Calculated properties

According to PBEsol ΔSCF on r²SCAN+rVV10 geometries, an O atom (in C6H20HfN3O3Zr; bonded to Hf and Zr) of the adsorbed product of the step Hf-O-H* + Zr(NMe2)4 → Hf-O-Zr(NMe2)3* + HNMe2 (earlier: HfCl4 binds at O-H and loses Cl as HCl, then H2O replaces the grafted group's Cl with OH, releasing HCl (three times)) on OH-terminated α-cristobalite SiO₂(101) bearing 4.9 single Si–OH groups per square nanometer (at a coverage of 0.61/nm²) (remark: not checked against measurements; the product may have lower forms) has a XPS chemical shift of O 1s vs. O bonded to 2 H in H₂O(g) of -4.29 eV. According to LAK ΔSCF on r²SCAN geometries, an O atom (of a hydroxyl; neighbours Ga at 1.94 Å (which has 5 O), Zn at 2.00 Å (4 O); H at 0.969 Å; 0.97 Å from the defect) at interstitial H (charge -1; as a hydroxyl; nearest metals Ga at 2.4 Å, Zn at 2.5 Å, In at 3.1 Å, Ga at 3.4 Å and Zn at 3.7 Å) in amorphous phase of In-Ga-Zn-O with 1:3:2 cation stoichiometry (remark: a learned potential made the glass; it may ionize in a larger cell; metals trap two of the electrons, and in HSE06 such forms are almost never as stable as charge +1; without the cell's charged background, about 0.2 eV higher per unit of positive charge) has an O 1s core-level shift (CLS) from the mean O binding energy in the pristine film of 1.19 eV. According to LAK ΔSCF on r²SCAN geometries, an O atom (bonded to 3 Al at 1.73 to 1.95 Å; 3.4 Å into the amorphous Al2O3 from the electrode's outer plane) in a stack of amorphous Al2O3 between Mo(110) electrodes with 6.2 more O per nm² (remark: atoms' shifts narrowly missed their lab check; one small model of the interface; the stack has a lower, rebuilt form; the shift's zero is unsure by a few tenths of an eV) has a ΔE_B(O 1s) relative to the a-Al₂O₃ average taken 3–5.5 Å from the metal electrode of -0.43 eV. At the LAK ΔSCF on r²SCAN geometries level, a random atom in amorphous phase of In-Ga-Zn-O with 3:1:2 cation stoichiometry (without defects) (remark: not checked against measurements; a learned potential made the glass) shows an average O 1s chemical shift from the mean oxygen binding energy in the defect-free film (56 sites) of -0.06 eV, an O 1s BE shift vs. the defect-free film's O mean (lowest of 56 sites) of -0.81 eV, an O 1s core-level shift (CLS) from the mean O 1s BE of the defect-free film, maximum across 56 sites of 0.89 eV, a site-to-site variation (1σ) in the O 1s core-level shift across 56 sites of 0.37 eV, a ΔBE(O 1s) vs. the defect-free film's O mean, avg. of the 3 sites bonded to 2 In + 1 Ga of -0.06 eV and a site-averaged O 1s CLS in 2 In + 1 Ga + 1 Zn coordination (4 sites, site BE minus mean O BE in the defect-free film) of 0.04 eV. At the r²SCAN ΔSCF level, an O atom (neighbours Ga at 1.89 Å (which has 4 O), In at 2.12 Å (5 O), In at 2.35 Å (7 O), In at 2.48 Å (6 O); 2.51 Å from the defect) at interstitial H (charge -1; as H on metal; nearest metals In at 1.8 Å, In at 1.9 Å, Ga at 2.8 Å, Ga at 3.2 Å and In at 3.5 Å) in In-Ga-O in the amorphous phase (In:Ga at. ratio 3:1) (remark: not checked against measurements; a learned potential made the glass; usually not the lowest form at this charge; without the cell's charged background, about 0.2 eV higher per unit of positive charge) shows an O 1s core-level shift (CLS) from the mean O binding energy in the pristine film of -0.13 eV. At the PBEsol ΔSCF on HSE06 geometries level, an O atom (bonded to 2 Si at 1.63 Å with an angle of 130°; 5.9 Å into the amorphous SiO2 from the interface) in a stack of a-ZrO₂-coated a-SiO₂ (remark: atoms' shifts narrowly missed their lab check; one small model of the interface; includes this model's interface dipole) shows an O 1s core-electron binding energy shift (ΔCEBE), with the a-ZrO₂ interior average set to zero of 1.99 eV, an initial-state (IS) term of the O 1s core-level shift (CLS) with the mean line inside the amorphous ZrO₂ taken as zero of 0.22 eV and a screening contribution to the O 1s binding energy shift relative to the average in the amorphous ZrO₂ interior of 1.77 eV. At the r²SCAN ΔSCF level, an O atom (of a hydroxyl; neighbours Ga at 1.98 Å (which has 4 O), Zn at 2.07 Å (5 O), Zn at 2.10 Å (4 O); H at 0.975 Å; 0.97 Å from the defect) at interstitial H (charge -1; as a hydroxyl; nearest metals Ga at 2.4 Å, Zn at 2.5 Å, Zn at 2.6 Å, Zn at 2.7 Å and Ga at 2.9 Å) in amorphous phase of In-Ga-Zn-O with 1:3:6 cation stoichiometry (remark: a learned potential made the glass; metals trap two of the electrons, and in HSE06 such forms are almost never as stable as charge +1; includes a lasting rearrangement of the glass; without the cell's charged background, about 0.2 eV higher per unit of positive charge) shows an O 1s core-level shift (CLS) from the mean O binding energy in the pristine film of 2.10 eV. At the PBEsol ΔSCF on HSE06 geometries level, an O atom (bonded to 2 Si at 1.62 to 1.67 Å with an angle of 119°; 1.4 Å from the defect's centre; 1.3 Å into the Si from the interface) at a regular Si-Si bond with added H and NH2 (charge 0; 0.4 Å into the Si from the interface) in a stack of SiO₂-covered Si(001) (model #2) (remark: atoms' shifts narrowly missed their lab check; one small model of the interface) shows an O 1s core-level shift relative to the same atom in the defect-free structure of -0.16 eV, an initial-state O 1s binding energy shift relative to the same atom in the defect-free structure of -0.24 eV and a screening part of the defect-induced O 1s core-level shift (same atom, with vs. without the defect) of 0.08 eV. According to LAK ΔSCF on r²SCAN geometries, an O atom (neighbours Ga at 1.88 Å (which has 4 O), Zn at 2.03 Å (4 O), Zn at 2.05 Å (4 O); 3.58 Å from the defect) at an O vacancy (charge +2; the missing O was bonded to 1 In and 2 Ga; nearest metals In at 1.8 Å, Ga at 2.1 Å, Ga at 2.9 Å, Zn at 3.2 Å and Ga at 3.3 Å) in amorphous phase of In-Ga-Zn-O with 1:2:1 cation stoichiometry (remark: not checked against measurements; a learned potential made the glass; without the cell's charged background, about 0.2 eV higher per unit of positive charge) has an O 1s core-level shift (CLS) from the mean O binding energy in the pristine film of 0.56 eV. According to HSE06 ΔSCF on r²SCAN geometries, Oᵢ–Sb_Si in elemental silicon (Si) (charge +1, atom: O with 2 Si at 1.60 to 1.62 Å, part of the defect) (remark: such values missed their lab check; one k-point can split like atoms by about 0.3 eV) has an O 1s core-level shift with respect to the oxygen interstitial in the 0 charge state of 0.46 eV. At the HSE06 ΔSCF on r²SCAN geometries level, the O atom (of those within 4 Å) whose 1s level changes most at an O vacancy holding two H (charge 0) in amorphous In-Ga-Zn oxide (In:Ga:Zn = 2:1:1) (remark: not checked against measurements; a learned potential made the glass; some sites include a lasting rearrangement of the glass) shows an average O 1s chemical shift from the mean oxygen binding energy in the defect-free film (6 sites) of 0.09 eV, an O 1s BE shift vs. the defect-free film's O mean (lowest of 6 sites) of -0.50 eV, an O 1s core-level shift (CLS) from the mean O 1s BE of the defect-free film, maximum across 6 sites of 0.67 eV and a site-to-site variation (1σ) in the O 1s core-level shift across 6 sites of 0.41 eV. According to r²SCAN ΔSCF, an O atom (neighbours Ga at 1.84 Å (which has 4 O), Ga at 1.85 Å (5 O), Ga at 1.95 Å (5 O)) in In-Ga-O in the amorphous phase (In:Ga at. ratio 1:5) (pristine, quenched model 2) (remark: not checked against measurements; a learned potential made the glass) has an O 1s core-level shift (CLS) from the mean O binding energy in the pristine film of 0.41 eV. According to LAK ΔSCF on r²SCAN geometries, an O atom (of a hydroxyl; neighbours Ga at 1.98 Å (which has 5 O), Ga at 2.04 Å (5 O), Zn at 2.40 Å (5 O); H at 0.963 Å; 0.96 Å from the defect) at interstitial H (charge -1; as a hydroxyl; nearest metals Ga at 2.6 Å, Ga at 2.6 Å, Zn at 3.1 Å, Zn at 3.1 Å and Zn at 3.2 Å) in amorphous InGaZnO4 (cooled at 3 K/ps) (remark: a learned potential made the glass; metals trap two of the electrons, and in HSE06 such forms are almost never as stable as charge +1; includes a lasting rearrangement of the glass; without the cell's charged background, about 0.2 eV higher per unit of positive charge) has an O 1s core-level shift (CLS) from the mean O binding energy in the pristine film of 1.77 eV. According to LAK ΔSCF on r²SCAN geometries, an O atom (bonded to 1 Al at 1.84 Å and 2 Hf at 2.02 to 2.15 Å; bonded to the added Al; 4.1 Å into the monoclinic HfO2(010) from the electrode's outer plane) at Al on Hf's site (3.3 Å into the monoclinic HfO2(010) from the electrode's outer plane) in a stack of m-HfO₂(010) with TiN(001) top and bottom electrodes and 3.7 additional O atoms per nm² (remark: atoms' shifts narrowly missed their lab check; one small model of the interface) has an O 1s core-level shift relative to the same atom in the defect-free structure of -0.06 eV. According to PBEsol ΔSCF on HSE06+D3(BJ) geometries, the mean line of the regular O atoms inside the amorphous Al2O3 in a stack of a-Al₂O₃/SnO(001) (remark: one small model of the interface; includes this model's interface dipole) has an O 1s core-level shift with respect to the mean binding energy in the SnO interior of 1.36 eV. According to PBEsol ΔSCF on r²SCAN geometries, Bi on Al's site in α-Al2O3 (charge 0, atom: O with 4 Al at 1.87 to 2.05 Å, 3.1 Å from the defect) (remark: such values missed their lab check) has an O 1s core-level shift relative to the perfect crystal of 0.01 eV. At the HSE06 ΔSCF on r²SCAN geometries level, an O atom (of a hydroxyl; neighbours Ga at 1.86 Å (which has 5 O), Ga at 1.95 Å (5 O); H at 0.970 Å; 0.97 Å from the defect) at interstitial H (charge +1; as a hydroxyl; nearest metals Ga at 2.3 Å, Ga at 2.3 Å, Ga at 2.8 Å, Ga at 2.8 Å and Ga at 3.2 Å) in Ga₂O₃ in the amorphous state (remark: a learned potential made the glass; without the cell's charged background, about 0.2 eV higher per unit of positive charge) shows an O 1s core-level shift (CLS) from the mean O binding energy in the pristine film of 1.89 eV. According to r²SCAN ΔSCF, an O atom (neighbours Ga at 1.91 Å (which has 4 O), In at 2.15 Å (4 O), In at 2.23 Å (6 O), In at 2.30 Å (5 O); 2.61 Å from the defect) at an O vacancy holding one H (charge -1; as H on metal; the missing O was bonded to 3 In and 1 Ga; nearest metals In at 1.7 Å, Ga at 2.2 Å, In at 2.2 Å, Ga at 2.5 Å and Ga at 3.5 Å) in amorphous In-Ga oxide (In:Ga = 2:1) (remark: not checked against measurements; a learned potential made the glass; metals trap two of the electrons, and in HSE06 such forms are almost never as stable as charge +1; without the cell's charged background, about 0.2 eV higher per unit of positive charge) has an O 1s core-level shift (CLS) from the mean O binding energy in the pristine film of 0.20 eV. According to r²SCAN ΔSCF on r²SCAN+rVV10 geometries, an O atom (bonded to 2 Si of the surface) of adsorbed atomic O on clean β-Si₃N₄(0001) surface (at a coverage of 0.67/nm²) (remark: not checked against measurements; the surface is metastable, as it has a lower form; a bond of the surface opens) has a XPS chemical shift of O 1s vs. O bonded to 2 H in H₂O(g) of -2.65 eV, an initial-state contribution to the O 1s core-level shift relative to O bonded to 2 H in gas-phase H₂O of 0.76 eV and an O 1s BE shift due to final-state effects, referenced to O with 2 bonded H neighbors in H₂O vapor of -3.41 eV. At the HSE06 ΔSCF on r²SCAN geometries level, Sb_Sn–In_Sn in rutile tin(IV) oxide (charge 0, atom: O with 1 Sb at 1.96 Å, 1 Sn at 2.06 Å and 1 In at 2.19 Å, 2.0 Å from the defect) (remark: such values missed their lab check) shows an O 1s core-level shift relative to the perfect crystal of 0.06 eV. According to r²SCAN ΔSCF on HSE06 geometries, an O atom (bonded to 1 Ga at 1.88 Å, 1 Zn at 1.91 Å, 1 Cu at 2.09 Å and 1 In at 2.27 Å; bonded to the added Cu; 3.4 Å into the amorphous InGaZnO4 from the interface) at Cu on Ga's site with added H (charge 0; spin moment 1 μB; 1.6 Å into the amorphous InGaZnO4 from the interface) in a stack of a-Al₂O₃-coated a-InGaZnO₄ (remark: atoms' shifts narrowly missed their lab check; one small model of the interface; the mean of any spin-split line) has an O 1s XPS peak shift toward higher binding energy from the average position inside the amorphous InGaZnO₄ before the defect is introduced of -0.32 eV. At the HSE06 ΔSCF level, an O atom (bonded to 2 Si at 1.61 to 1.63 Å with an angle of 135°; 2.6 Å into the amorphous SiO2 from the SiO2/HfO2 interface nearest the channel's lower face) in a stack of HfO2/SiO2 on Si(110) (remark: atoms' shifts narrowly missed their lab check; one small model of the interface) shows a ΔE_B(O 1s) relative to the average inside the amorphous SiO₂ on the upper channel face of 0.12 eV. According to PBEsol ΔSCF on HSE06 geometries, an O atom (bonded to 2 Si at 1.60 Å with an angle of 140°; 6.0 Å into the amorphous SiO2 from the interface) in a stack of amorphous-SiO₂/β-Ga₂O₃(2̄01) stack (remark: atoms' shifts narrowly missed their lab check; one small model of the interface; includes this model's interface dipole) has an O 1s core-level shift (CLS) referenced to the mean binding energy within the β-phase Ga₂O₃ of 1.22 eV, an initial-state part of the O 1s shift (relative to the mean line inside the β-Ga2O3) of -0.36 eV and a final-state (screening) part of the O 1s shift (relative to the mean line inside the β-Ga2O3) of 1.58 eV. According to PBEsol ΔSCF on r²SCAN+rVV10 geometries, an O atom (in CH3O3S; bonded to S, and to Zr of the surface; one of 2 alike) of reacted MeSO3H (split into CH3O3S (on Zr) and H (on O)) on hydroxylated monoclinic ZrO2(-111), with 4.5 bridging OH per nm² (coverage 0.75 per nm²) (remark: not checked against measurements; other products may be lower) has a core-level shift (CLS) of O 1s with respect to O bound to S in the free methanesulfonic acid molecule of -1.40 eV.